transition-state theory on ωB97M-V//r²SCAN+rVV10 run on (0001) surface of β-Si3N4 with 6.0 OH and 6.0 NH groups per square nanometre, reaction O-H* + HfCp2Cl2 → O-Hf(C5H5)Cl2* + CpH (HfCp2Cl2 = dichlorobis(cyclopentadienyl)hafnium), 1.50 nm² cell, gas at 10 Pa (remark: r2SCAN+rVV10 missed its lab check on sticking probabilities; the slab has a lower form; with estimated vibrations) finished: log10 of the net rate per site in s⁻¹, ignoring competing reactions (150 °C) = -12.7, log10 of the net rate per site in s⁻¹, ignoring competing reactions (250 °C) = -10.5, log10 of the net rate per site in s⁻¹, ignoring competing reactions (350 °C) = -8.9, log10 of the net rate per site in s⁻¹, ignoring competing reactions (450 °C) = -7.8
transition-state theory on HSE06-D3(BJ)//r²SCAN+rVV10 run on a-HfO2 with an OH site density of 6.7 sites/nm², reaction O-H* + Ru(EtCp)2 → O-Ru(EtCp)* + EtCpH (Ru(EtCp)2 = bis(ethylcyclopentadienyl)ruthenium) at a full inhibitor layer of acetic acid (bound by AcOH + OH* → C2H3O2* + H2O; 6.7 per nm²), less one molecule per cell,, 1.19 nm² cell, gas at 10 Pa (remark: not checked against measurements; a surface atom is drawn up, over an unknown barrier; an unconfirmed saddle; one patch of a glass that a learned potential made; other bonds change too; with estimated vibrations) finished: log10 of the net rate per site in s⁻¹, ignoring competing reactions (150 °C) = -28.6, log10 of the net rate per site in s⁻¹, ignoring competing reactions (250 °C) = -23.4, log10 of the net rate per site in s⁻¹, ignoring competing reactions (350 °C) = -20.0
transition-state theory on r²SCAN+rVV10 run on clean TiN (100) facet, reaction MoO2Cl2 → MoO2Cl* + Cl* at a full inhibitor layer of 1-hexyne (bound by BuCCH → C6H9* + ½ H2; 5.6 per nm²), 1.78 nm² cell, gas at 10 Pa (remark: not checked against measurements; from a constrained structure, not a true saddle; the top may be a constrained point on the way into the layer; with estimated vibrations) finished: log10 of the net rate per site in s⁻¹, ignoring competing reactions (250 °C) = -1.5, log10 of the net rate per site in s⁻¹, ignoring competing reactions (400 °C) = -1.3, log10 of the net rate per site in s⁻¹, ignoring competing reactions (550 °C) = -1.1
transition-state theory on optB88-vdW//r²SCAN+rVV10 run on pristine Cu(111), reaction FC6H4NH2 → C6H5FN* + H* (by N-H scission), 0.88 nm² cell, gas at 10 Pa (remark: r2SCAN+rVV10 missed its lab check on sticking probabilities; assumes that the H is carried off) finished: log10 of the net rate per site in s⁻¹, ignoring competing reactions (150 °C) = -6.9, log10 of the net rate per site in s⁻¹, ignoring competing reactions (250 °C) = -5.7, log10 of the net rate per site in s⁻¹, ignoring competing reactions (350 °C) = -4.8, log10 of the net rate per site in s⁻¹, ignoring competing reactions (450 °C) = -4.1
transition-state theory on HSE06-D3(BJ)//r²SCAN+rVV10 run on a-SiO2 with an OH site density of 4.1 sites/nm², reaction [C6H5O3P]H* + MoCl5 → [C6H5O3P]MoCl4* + HCl at a full inhibitor layer of phenylphosphonic acid (bound by PhPO3H2 + OH* → PC6H6O3* + H2O; 3.4 per nm²), less one molecule per cell,, 1.45 nm² cell, gas at 10 Pa (remark: not checked against measurements; a chelated product may be lower; from a constrained structure, not a true saddle; one patch of a glass that a learned potential made; the products lie above the transition state; the slab has a lower form; with estimated vibrations) finished: log10 of the net rate per site in s⁻¹, ignoring competing reactions (250 °C) = -6.3, log10 of the net rate per site in s⁻¹, ignoring competing reactions (400 °C) = -1.3, log10 of the net rate per site in s⁻¹, ignoring competing reactions (550 °C) = 0.1
transition-state theory on r²SCAN+rVV10 run on pristine Ru(0001), reaction [C6H6N]* + Ru(dmbd)(CO)3 → [C6H6N]Ru(dmbd)(CO)2* + CO (Ru(dmbd)(CO)3 = tricarbonyl(2,3-dimethylbutadiene)ruthenium) at a full inhibitor layer of aniline (bound by aniline → C6H6N* + ½ H2; 1.9 per nm²), 1.57 nm² cell, gas at 10 Pa (remark: not checked against measurements; from a constrained structure, not a true saddle; the product can fall back, so it assumes a further step that takes 1 s; with estimated vibrations) finished: log10 of the net rate per site in s⁻¹, ignoring competing reactions (150 °C) = 1.2, log10 of the net rate per site in s⁻¹, ignoring competing reactions (250 °C) = 0.4, log10 of the net rate per site in s⁻¹, ignoring competing reactions (350 °C) = -0.7
transition-state theory on rev-vdW-DF2//r²SCAN+rVV10 run on amorphous Al2O3 with 7.2 OH per nm², reaction [C4H12NSi]* + Mo(C6H6)2 → [C4H12NSi]Mo(C6H6)* + C6H6 at a full inhibitor layer of bis(dimethylamino)dimethylsilane (bound by SiMe2(NMe2)2 + H* → SiC4H12N* + C2H7N; 1.8 per nm²), 1.11 nm² cell, gas at 10 Pa (remark: not checked against measurements; a structure isn't fully relaxed; from a constrained structure, not a true saddle; one patch of a glass that a learned potential made; the slab has a lower form; the true top may be higher; with estimated vibrations) finished: log10 of the net rate per site in s⁻¹, ignoring competing reactions (150 °C) = -20.9, log10 of the net rate per site in s⁻¹, ignoring competing reactions (250 °C) = -16.7, log10 of the net rate per site in s⁻¹, ignoring competing reactions (350 °C) = -13.9
transition-state theory on optB88-vdW//r²SCAN+rVV10 run on bare W(110), reaction Hf(OiPr)4 → Hf(OiPr)3* + OiPr* (Hf(OiPr)4 = tetraisopropoxohafnium) at a full inhibitor layer of bis(dimethylamino)dimethylsilane (bound by SiMe2(NMe2)2 → SiC4H12N* + C2H6N*; 1.3 per nm²), less one molecule per cell,, 1.48 nm² cell, gas at 10 Pa (remark: not checked against measurements; the product can fall back, so it assumes a further step that takes 1 s; with estimated vibrations) finished: log10 of the net rate per site in s⁻¹, ignoring competing reactions (150 °C) = -3.9, log10 of the net rate per site in s⁻¹, ignoring competing reactions (250 °C) = -3.1, log10 of the net rate per site in s⁻¹, ignoring competing reactions (350 °C) = -2.6